Formula; Space group; Functional; Result
hexagonal Al3Zn4; No. 176; MS-PBEl; near-Fermi-level density of states (DOS, window half-width ≈ 0.4 eV) 0.349 states/eV per atom
tetragonal InCo2Y2; No. 127; DFT-PBEsol; "near-Fermi-level density of states (DOS, window half-width ≈ 0.4 eV) 0.988 states/eV per atom; spin polarisation in the vicinity of the Fermi level -18.41 %; Voigt–Reuss–Hill shear modulus 40.91 GPa; aggregate Young's modulus Y (VRH) 106.9 GPa; C11 137.7 GPa; C12 68.75 GPa"